Calculated properties

At the PBEsol+DMFT level, PbMn2S6 in P-31m (remark: not the ground state) shows a theoretical electronic band gap of 0.00 eV.
At the DFT-LDA level, BaCa3Mg4P4H4 in I4mm shows a theoretical electronic band gap of 1.01 eV.
At the HSE06 hybrid DFT level, YCrO3 in Pnma (remark: not the ground state) shows a theoretical electronic band gap of 4.07 eV.
According to DFT (PBEsol), Cs2TaOBr5 in I4mm (at 4.5 GPa) has a theoretical electronic band gap of 1.44 eV.
According to rVV10, Hf4Se7Te in P3m1 (-3% biaxial strain in the (0001) plane) has a theoretical electronic band gap of 0.00 eV.
According to CAM-B3LYP, Zn2HgS2Te in Cm has a theoretical electronic band gap of 4.03 eV.
According to DFT-LDA, Sr2Al2O5 in Immm has a theoretical electronic band gap of 2.23 eV.
At the PBEsol+D3 level, Ga4B3P7 in Imm2 shows a theoretical electronic band gap of 0.55 eV.
At the GW (G0W0 from r2SCAN) level, Sn5S2Se2Te in R3m (+1.6% biaxial strain in the (10-10) plane, other dimensions held) shows a theoretical electronic band gap of 0.25 eV.
At the HSE12s level, Pt2Tl3 in P-3m1 shows a theoretical electronic band gap of 0.00 eV.
According to PBE0, CsSbTe2 in R3m has a theoretical electronic band gap of 1.74 eV.
At the HSE12s level, Mn2GeSe4 in I-42m (-2.4% uniaxial strain along [001]) shows a theoretical electronic band gap of 2.13 eV.